DFT results

Within GGA-PBE, a cobalt dopant on a cadmium site in CdPd5Se (P4/mmm) (1/4 substitution) is found to have a density of electronic states g(E) within roughly 0.4 eV on either side of the Fermi level of 0.565 states/eV per atom, a spin polarization around the Fermi energy of -28.55 %, a M_tot per cell of 3.108 μ_B and a largest local magnetic moment (spin contribution) of 2.265 μ_B. Within GGA-PBEsol, a gold dopant on a zinc site (12-fold site) in Zn13Sr (Fm-3c) (1/26 substitution) is found to have a density of electronic states g(E) within roughly 0.4 eV on either side of the Fermi level of 0.160 states/eV per atom. Neutral interstitial hydrogen in NaCl-type PaN (32-atom supercell) was studied in r²SCAN, where its density of electronic states g(E) within roughly 0.4 eV on either side of the Fermi level equals 0.669 states/eV per atom. ZrNbO4 (P-4m2) was studied in GGA-PBEsol (remark: doubtful), where its density of electronic states g(E) within roughly 0.4 eV on either side of the Fermi level equals 0.502 states/eV per atom. Within LAK, a neutral zirconium antisite on the hafnium site in ordered Hf0.5Zr0.5N (P-3m1) (32-atom supercell) is found to have a density of electronic states g(E) within roughly 0.4 eV on either side of the Fermi level of 0.237 states/eV per atom. Within GGA-PBEsol, a silicon dopant on an antimony site (next to 3 Ge and 1 Hg) in HgGeSb2 (R3m) (25% Si doping) is found to have a density of electronic states g(E) within roughly 0.4 eV on either side of the Fermi level of 0.333 states/eV per atom. Within AM05, S substituting for N in Zr2CN (P4/mmm) (1 in 8) is found to have a density of electronic states g(E) within roughly 0.4 eV on either side of the Fermi level of 0.257 states/eV per atom. Within rev-vdW-DF2, Ta substituting for Mo in NbMoSe2Te2 (P-6m2) (1 in 4) (remark: doubtful) is found to have a density of electronic states g(E) within roughly 0.4 eV on either side of the Fermi level of 0.595 states/eV per atom. Hf2ZrScSi2Ge2 (Pm) was studied in r²SCAN, where its density of electronic states g(E) within roughly 0.4 eV on either side of the Fermi level equals 0.367 states/eV per atom. A cadmium dopant on a magnesium site in InMgBa2Ge2 (Pmm2) (1/4 substitution) was studied in r²SCAN, where its density of electronic states g(E) within roughly 0.4 eV on either side of the Fermi level equals 0.412 states/eV per atom. NiRuZrSi2 (F222) was studied in GGA-PBE, where its density of electronic states g(E) within roughly 0.4 eV on either side of the Fermi level equals 0.502 states/eV per atom. A neutral Mo vacancy (site 3 of 3) in NbMo3Se8 (Pmm2) (24-atom cell) was studied in r2SCAN+D3(BJ), where its density of electronic states g(E) within roughly 0.4 eV on either side of the Fermi level equals 0.588 states/eV per atom. Within r²SCAN, a neutral Al vacancy (13-fold site) in PtNi3Al4 (P4/mmm) (32-atom cell) is found to have a density of electronic states g(E) within roughly 0.4 eV on either side of the Fermi level of 0.422 states/eV per atom. A tellurium dopant on a sulfur site in pyrite-type PdS2 (1/16 substitution) was studied in GGA-PBE, where its density of electronic states g(E) within roughly 0.4 eV on either side of the Fermi level equals 0.581 states/eV per atom. Within revTPSS, a neutral In-on-Ga antisite in InGaNSb (R3m) (28-atom cell) is found to have a density of electronic states g(E) within roughly 0.4 eV on either side of the Fermi level of 0.245 states/eV per atom. S substituting for N (site 3 of 4) in HfTi6N7 (I4/mmm) (14.3% S) was studied in r²SCAN, where its density of electronic states g(E) within roughly 0.4 eV on either side of the Fermi level equals 0.369 states/eV per atom.